CH3C adsorbed on Si-terminated TaSi2(10-12) / rev-vdW-DF2 / Bader charge on the adsorbate (net): -1.65 e / adsorption-induced work function shift Δφ for a surface area of 1.53 nm² per adsorbate: -0.13 eV / harmonic ν$_{max}$ of the adsorbate: 2968 cm^-1
GaN(0001) with H background coverage around the reaction site, reaction GaCl3(g) + NH2* → NH(GaCl2)* + HCl(g) (exchange with a surface group; the two bonds swap partners) at a surface Ga atom, H on three top atoms in four, a neighbouring Ga bears H, 1.05 nm² cell / r2SCAN+rVV10 (remark: the surface rearranged as it relaxed) / formed Ga-N bond length in the final state (FS): 1.80 angstrom
α-cristobalite SiO$_{2}$(101) slab terminated by 2.4 Me3SiO and 2.4 OH groups per nm² of surface, F atom (bonded to C of the surface) of reacted ClF3 (split into CH3Cl (with CH3 from the slab, with no bond to the surface), CH3F (with CH3 from the slab, with no bond to the surface) and 2 × F (on Si)), coverage 0.61 per nm² / PBEsol ΔSCF on r2SCAN+rVV10 geometries (remark: its lab check passed, but had no case like this; one of several forms of this termination; other products may be lower) / F 1s binding energy (referenced to the vacuum level of the adsorbate-free surface, calibrated to one measured line): 691.64 eV
Σ17 [001] symmetric tilt grain boundary on the (410) plane of rocksalt TaC / RPBE (remark: not checked against measurements) / specific grain boundary energy: 1.978 J m⁻²